DFT results

formula	method	remark	result
a-Zr$_{50}$Al$_{19}$Si$_{31}$ (at.%)	r2SCAN	a learned potential made the glass; this method failed its lab check	total thermal conductivity (600 K) 7.16 W/(m K)
a-Mo$_{64}$Nb$_{36}$ (at.%)	r2SCAN	a learned potential made the glass; this method failed its lab check	total thermal conductivity (100 K) 2.99 W/(m K); total thermal conductivity (150 K) 4.28 W/(m K); total thermal conductivity (200 K) 5.51 W/(m K); total thermal conductivity (250 K) 6.73 W/(m K); total thermal conductivity (400 K) 10.4 W/(m K); total thermal conductivity (500 K) 12.8 W/(m K)
a-W$_{64}$Y$_{36}$ (at.%)	r2SCAN	a learned potential made the glass; the alloy has partly unmixed; this method failed its lab check	total thermal conductivity (600 K) 8.64 W/(m K)
melt-quenched amorphous Ta$_{60}$Si$_{40}$ (at.%)	r2SCAN	a learned potential made the glass; this method failed its lab check	total thermal conductivity (600 K) 8.15 W/(m K)
amorphous Ta48Ti31Ni21	r2SCAN	a learned potential made the glass; this method failed its lab check	total thermal conductivity (600 K) 10.1 W/(m K)
a-W$_{70}$Si$_{13}$B$_{17}$ (at.%)	r2SCAN	a learned potential made the glass; this method failed its lab check	total thermal conductivity (600 K) 9.35 W/(m K)
a-W$_{50}$Ni$_{25}$P$_{25}$ (at.%)	r2SCAN	a learned potential made the glass; this method failed its lab check	total thermal conductivity (100 K) 1.76 W/(m K); total thermal conductivity (150 K) 2.48 W/(m K); total thermal conductivity (200 K) 3.17 W/(m K); total thermal conductivity (250 K) 3.84 W/(m K); total thermal conductivity (400 K) 5.84 W/(m K); total thermal conductivity (500 K) 7.18 W/(m K)
a-Ta$_{50}$Al$_{50}$ (at.%)	r2SCAN	a learned potential made the glass; some cells are partly ordered; this method failed its lab check	total thermal conductivity (600 K) 7.69 W/(m K)
a-W$_{62}$Zn$_{38}$ (at.%)	r2SCAN	a learned potential made the glass; some cells are partly ordered; this method failed its lab check	total thermal conductivity (600 K) 8.53 W/(m K)
amorphous Ni51Cu30P19	r2SCAN	a learned potential made the glass; this method failed its lab check	total thermal conductivity (600 K) 11.8 W/(m K)
a-W$_{75}$Al$_{18}$Ta$_7$ (at.%)	r2SCAN	a learned potential made the glass; some cells are partly ordered; this method failed its lab check	total thermal conductivity (600 K) 9.52 W/(m K)
melt-quenched amorphous Ni$_{53}$Ir$_{29}$Si$_5$N$_{13}$ (at.%)	r2SCAN	a learned potential made the glass; this method failed its lab check	total thermal conductivity (100 K) 2.33 W/(m K); total thermal conductivity (150 K) 3.36 W/(m K); total thermal conductivity (200 K) 4.36 W/(m K); total thermal conductivity (250 K) 5.33 W/(m K); total thermal conductivity (400 K) 8.24 W/(m K); total thermal conductivity (500 K) 10.2 W/(m K)